Simulation summary

compound & space group & case & theory & remark & result \\
\hline
tetragonal PtS & - & under uniaxial strain of +1% in the [001] direction, other dimensions fixed & GFN1-xTB (tight binding) & doubtful: it relaxed to a cell whose proportions differ from the given one's by over 8% & energy relative to the unstrained cell 1.442 meV/atom; uniaxial stress, positive in tension 2.415 GPa \\
zinc-blende BP & F-43m & -1.5% uniaxial strain along [110], other dimensions held & PET-MAD-S 1.6 (machine-learned potential) & - & energy relative to the unstrained cell 3.236 meV/atom; uniaxial stress, positive in tension -6.084 GPa \\
CuAu-type In$_{0.5}$Ga$_{0.5}$P & - & -2% isotropic strain within the (001) plane & GFN1-xTB (tight binding) & - & energy relative to the unstrained cell 6.010 meV/atom; mean in-plane stress, positive in tension -2.037 GPa \\
L10 TiAl & - & -3% isotropic strain within the (001) plane & r2SCAN & doubtful & energy relative to the unstrained cell 16.97 meV/atom \\
cubic diamond (C) & - & uniaxially strained by +0.8% along [001] & GFN1-xTB (tight binding) & - & energy relative to the unstrained cell 1.066 meV/atom; uniaxial stress, positive in tension 7.689 GPa \\
ordered Mg$_{0.5}$Zn$_{0.5}$O & P3m1, #156 & -1% isotropic strain within the (0001) plane & rigid-ion Morse (force field) & - & energy relative to the unstrained cell 1.180 meV/atom; mean in-plane stress, positive in tension -1.650 GPa \\
beta-Sn & I4$_1$/amd, #141 & +4.5% biaxial (001) strain at constant perpendicular cell length & SevenNet-0 (machine-learned potential) & - & energy relative to the unstrained cell 27.02 meV/atom; mean in-plane stress, positive in tension 2.946 GPa \\
3C-SiC & F-43m & +1.5% uniaxial strain along [111] & GFN1-xTB (tight binding) & - & energy relative to the unstrained cell 3.200 meV/atom; uniaxial stress, positive in tension 6.041 GPa \\
zinc-blende ZnSe & - & +2% isotropic strain within the (110) plane & WC & - & energy relative to the unstrained cell 6.072 meV/atom; mean in-plane stress, positive in tension 2.369 GPa \\
ZnSiN2 & P3m1 & +1% biaxial strain in the (0001) plane & PET-OMat-S (machine-learned potential) & - & energy relative to the unstrained cell 2.416 meV/atom; mean in-plane stress, positive in tension 3.547 GPa \\
3C-GaP & - & -1% isotropic strain within the (001) plane & PET-OMAD-S+D3(BJ) (machine-learned potential) & - & energy relative to the unstrained cell 1.601 meV/atom; mean in-plane stress, positive in tension -1.297 GPa \\
ordered In$_{0.5}$Ga$_{0.5}$N & R$\bar{3}$m, #166 & -1% isotropic strain within the (0001) plane & PBE+D3 & - & energy relative to the unstrained cell 3.218 meV/atom; mean in-plane stress, positive in tension -4.534 GPa \\
ordered Ge$_{0.75}$Si$_{0.25}$ & P$\bar{4}$m2, #115 & +3% biaxial (001) strain at constant perpendicular cell length & r2SCAN & - & energy relative to the unstrained cell 21.43 meV/atom; mean in-plane stress, positive in tension 4.953 GPa \\
cubic BAs & F$\bar{4}$3m, #216 & uniaxially strained by +2.4% along [111] & PET-MAD-S 1.6 (machine-learned potential) & - & energy relative to the unstrained cell 7.277 meV/atom; uniaxial stress, positive in tension 7.020 GPa \\
alpha-quartz SiO$_2$ & P3$_1$21, #152 & +3% biaxial (0001) strain at constant perpendicular cell length & PBEsol & - & energy relative to the unstrained cell 4.013 meV/atom; mean in-plane stress, positive in tension 1.904 GPa \\
chalcopyrite NaPN2 & I-42d & +4.5% biaxial strain in the (001) plane, other dimensions held & PBEsol & - & energy relative to the unstrained cell 40.14 meV/atom; mean in-plane stress, positive in tension 12.06 GPa \\
GeSiC2 & R3m & +1.6% biaxial strain in the (0001) plane & PET-MAD-S 1.6 (machine-learned potential) & - & energy relative to the unstrained cell 7.967 meV/atom; mean in-plane stress, positive in tension 6.747 GPa \\
zinc-blende AlP & F$\bar{4}$3m, #216 & under uniaxial strain of +2% in the [111] direction, other dimensions fixed & PBEsol & - & energy relative to the unstrained cell 4.166 meV/atom; uniaxial stress, positive in tension 3.244 GPa \\
Na2O & Fm-3m & -3% uniaxial strain along [001] & PET-OMAD-S (machine-learned potential) & - & energy relative to the unstrained cell 3.935 meV/atom; uniaxial stress, positive in tension -2.993 GPa \\
w-BN & - & -1.2% isotropic strain within the (10$\bar{1}$0) plane & non-SCC DFTB (tight binding) & - & energy relative to the unstrained cell 4.329 meV/atom; mean in-plane stress, positive in tension -9.383 GPa \\
cubic CdTe & F$\bar{4}$3m, #216 & +3% biaxial (001) strain at constant perpendicular cell length & r2SCAN & - & energy relative to the unstrained cell 14.76 meV/atom; mean in-plane stress, positive in tension 2.275 GPa \\
ZB InP & - & +1.5% biaxial (001) strain at constant perpendicular cell length & GFN1-xTB (tight binding) & - & energy relative to the unstrained cell 5.268 meV/atom; mean in-plane stress, positive in tension 2.037 GPa \\
ScInN2 & P-4m2 & -1% biaxial strain in the (001) plane & PET-MAD-S 1.6 (machine-learned potential) & - & energy relative to the unstrained cell 1.283 meV/atom; mean in-plane stress, positive in tension -1.380 GPa \\
SrHgO$_2$ & R$\bar{3}$m, #166 & +1.5% isotropic strain within the (0001) plane & LDA & - & energy relative to the unstrained cell 2.765 meV/atom; mean in-plane stress, positive in tension 1.539 GPa \\